DFT results

formula; space group; case; theory; remark; Arrhenius activation energy at 300 °C of the net-transport (not tracer) diffusivity of Ni (along b) [eV]; log10 of the net-transport (not tracer) diffusivity of Ni in cm²/s at 100 °C (along b); log10 of the net-transport (not tracer) diffusivity of Ni in cm²/s at 300 °C (along b); log10 of the net-transport (not tracer) diffusivity of Ni in cm²/s at 400 °C (along b); prefactor of the net-transport (not tracer) diffusivity of Ni (along b) [cm²/s]; activation volume of the net-transport (not tracer) diffusivity of Ni (along b) [atomic volumes]
Al₃Ni; Pnma; stoichiometric composition; r2SCAN + transition-state theory with r2SCAN vibrations; "this method missed its lab check on diffusion in compounds; leaves out a mechanism that could be faster; a lower path may exist"; 1.99; -28.3; -18.9; -16.3; 0.04; 0.35